First-principles data

Crystal, Symmetry, System, Functional, Remark, Surface energy [J/m2]
rhombohedral Sb4Te3, R-3m, "(11-20) facet, slab thickness = 6.5 Å", HSE06, doubtful: it includes the strain energy of another functional's geometry, 0.35